{"compound": "amorphous SiO2 surface with an OH density of 4.1 nm⁻²", "system": "reaction [C4H12NSi]* + Ru(chd)(CO)3 → [C4H12NSi]Ru(chd)(CO)2* + CO (Ru(chd)(CO)3 = tricarbonyl(1,3-cyclohexadiene)ruthenium) at a full inhibitor layer of bis(dimethylamino)dimethylsilane (bound by SiMe2(NMe2)2 + H* → SiC4H12N* + C2H7N; 2.1 per nm²), less one molecule per cell,, surface cell area 1.45 nm², p = 10 Pa", "method": "transition-state theory on HSE06-D3(BJ)//r2SCAN+rVV10", "remark": "not checked against measurements; an unconfirmed saddle; one patch of a glass that a learned potential made; the reference layer relaxed to a lower form; the slab has a lower form; with estimated vibrations", "log10(k/s⁻¹) from the adsorbed state at 250 °C": -5.5}
{"compound": "bare Mo(110)", "system": "reaction MoO2(acac)2 → C10H13MoO6* + H* (by C-H scission; MoO2(acac)2 = bis(acetylacetonato)dioxomolybdenum) at a full inhibitor layer of acetic acid (bound by AcOH → C2H3O* + O* + ½ H2; 3.9 per nm²), 1.54 nm² cell, gas at 10 Pa", "method": "transition-state theory on rev-vdW-DF2//r2SCAN+rVV10", "remark": "not checked against measurements; with estimated vibrations", "log10(k/s⁻¹) from the adsorbed state at 250 °C": -17.3}
{"compound": "amorphous HfO2 surface with an OH density of 6.7 nm⁻²", "system": "reaction MoCl5 → MoCl4* + Cl* at a full inhibitor layer of (dimethylamino)trimethylsilane (bound by SiMe3(NMe2) + H* → SiC3H9* + C2H7N; 2.5 per nm²), surface cell area 1.19 nm², p = 10 Pa", "method": "transition-state theory on rev-vdW-DF2//r2SCAN+rVV10", "remark": "not checked against measurements; one patch of a glass that a learned potential made; with estimated vibrations", "log10(k/s⁻¹) from the adsorbed state at 400 °C": 1.5}
{"compound": "bare Cu(111) surface", "system": "reaction Hf(OtBu)4 → Hf(OtBu)3* + OtBu* (Hf(OtBu)4 = tetrakis(tert-butoxo)hafnium) at a full inhibitor layer of ethanol (bound by EtOH → C2H5O* + ½ H2; 4.7 per nm²), surface cell area 1.48 nm², p = 10 Pa", "method": "transition-state theory on optB88-vdW//r2SCAN+rVV10", "remark": "not checked against measurements; the inhibitors move aside, over an unknown barrier; with estimated vibrations", "log10(k/s⁻¹) from the adsorbed state at 250 °C": -18.1}
{"compound": "clean TiN(100) surface", "system": "reaction acetone → C3H5O* + H* (by C-H scission, with the H going to the surface's N), surface cell area 1.16 nm², p = 10 Pa", "method": "transition-state theory on optB88-vdW//r2SCAN+rVV10", "remark": "r2SCAN+rVV10 missed its lab check on sticking probabilities; its electronic state is in doubt; with estimated vibrations", "log10(k/s⁻¹) from the adsorbed state at 250 °C": 4.8}
{"compound": "bare W(110)", "system": "reaction [C3H7O]* + HfCp(NMe2)3 → NMe2* + [C3H7O]Hf(C5H5)(NMe2)2 (HfCp(NMe2)3 = (cyclopentadienyl)tris(dimethylamido)hafnium) at a full inhibitor layer of isopropanol (bound by iPrOH → C3H7O* + ½ H2; 4.0 per nm²), less one molecule per cell,, 1.48 nm² cell, gas at 10 Pa", "method": "transition-state theory on optB88-vdW//r2SCAN+rVV10", "remark": "not checked against measurements; from a constrained structure, not a true saddle; the top may be a constrained point on the way into the layer; with estimated vibrations", "log10(k/s⁻¹) from the adsorbed state at 250 °C": -1.4}
{"compound": "amorphous Al2O3 surface with an OH density of 7.2 nm⁻²", "system": "reaction O-[C3H9Si]* + MoOF4 → O-MoOF3* + [C3H9Si]F at a full inhibitor layer of (dimethylamino)trimethylsilane (bound by SiMe3(NMe2) + H* → SiC3H9* + C2H7N; 2.7 per nm²), less one molecule per cell,, surface cell area 1.11 nm², p = 10 Pa", "method": "transition-state theory on rev-vdW-DF2//r2SCAN+rVV10", "remark": "not checked against measurements; an unconfirmed saddle; one patch of a glass that a learned potential made; the slab has a lower form; with estimated vibrations", "log10(k/s⁻¹) from the adsorbed state at 400 °C": 4.7}
{"compound": "H-capped silicon (100)-(2×1) surface, one H on each atom of the dimers", "system": "reaction Si-H* + RuO4 → Si-(RuO4·H)*, surface cell area 1.18 nm², p = 10 Pa", "method": "transition-state theory on HSE06-D3(BJ)//r2SCAN+rVV10", "remark": "r2SCAN+rVV10 missed its lab check on sticking probabilities; a lower path may exist; a lower, reacted state exists; an electron probably moves on adsorption; with estimated vibrations", "log10(k/s⁻¹) from the adsorbed state at 250 °C": 9.6}
{"compound": "bare Ru(0001) surface", "system": "reaction [C6H15O3Si]* + Hf(OtBu)4 → OtBu* + [C6H15O3Si]Hf(OtBu)3* (Hf(OtBu)4 = tetrakis(tert-butoxo)hafnium) at a full inhibitor layer of trimethoxy(propyl)silane (bound by Si(nPr)(OMe)3 → SiC6H15O3* + ½ H2; 1.9 per nm²), surface cell area 1.57 nm², p = 10 Pa", "method": "transition-state theory on rev-vdW-DF2//r2SCAN+rVV10", "remark": "not checked against measurements; a structure isn't fully relaxed; from a constrained structure, not a true saddle; with estimated vibrations", "log10(k/s⁻¹) from the adsorbed state at 250 °C": -17.4}
{"compound": "amorphous Si3N4 with 4.3 NH2 and 4.3 NH per 100 Å² of surface", "system": "reaction [C2H3O2]* + MoO2Br2 → Br* + [C2H3O2]MoO2Br at a full inhibitor layer of acetic acid (bound by AcOH + NH2* → C2H3O2* + NH3; 4.3 per nm²), surface cell area 1.16 nm², p = 10 Pa", "method": "transition-state theory on HSE06-D3(BJ)//r2SCAN+rVV10", "remark": "not checked against measurements; from a constrained structure, not a true saddle; its edge-sharing tetrahedra may be unusually reactive; one patch of a glass that a learned potential made; the slab has a lower form; with estimated vibrations", "log10(k/s⁻¹) from the adsorbed state at 400 °C": -5.6}
{"compound": "amorphous TiO2 with 4.1 OH per nm²", "system": "reaction O-H* + MoCl5 → O-MoCl4* + HCl at a full inhibitor layer of aniline (bound by aniline + OH* → C6H6N* + H2O; 2.7 per nm²), 1.46 nm² cell, gas at 10 Pa", "method": "transition-state theory on rev-vdW-DF2//r2SCAN+rVV10", "remark": "not checked against measurements; from a constrained structure, not a true saddle; its electronic state is in doubt; one patch of a glass that a learned potential made; the products lie above the transition state; with estimated vibrations", "log10(k/s⁻¹) from the adsorbed state at 400 °C": 5.4}
{"compound": "Cu2O(100) slab with 5.6 bridge-bonded OH per nm² (native Cu oxide model)", "system": "reaction O-H* + MoCp2H2 → O-MoH(C5H5)2* + H2 (MoCp2H2 = bis(cyclopentadienyl)dihydridomolybdenum), surface cell area 1.43 nm², p = 10 Pa", "method": "transition-state theory on HSE06-D3(BJ)//r2SCAN+rVV10", "remark": "r2SCAN+rVV10 missed its lab check on sticking probabilities; a higher saddle may lie on the way; an unconfirmed saddle; with estimated vibrations", "log10(k/s⁻¹) from the adsorbed state at 250 °C": -13.9}